Simulation summary

compound & symmetry & system & method & remark & result \\
\hline
monoclinic Al$_7$BN$_8$ & Cm, No. 8 & Mo substitutional on B, an ordered alloy, in the growth that favours it most, with chemical potentials relative to the elements of 0 eV for Mo and -1.66 eV for B & r²SCAN with HSE06 band edges & the host itself is unstable; the chemical potentials are unsure; not checked against measurements & formation energy with the Fermi level at midgap -0.20 eV \\
B-Ta$_2$O$_5$ & - & Mg substitutional on Ta, with the pure elements as reservoirs & r²SCAN with HSE06 band edges & not checked against measurements & formation energy with the Fermi level at midgap 4.81 eV; q minimizing the formation energy E$_f$(q) at E$_F$ = E$_g$/2 above the VBM -3 e \\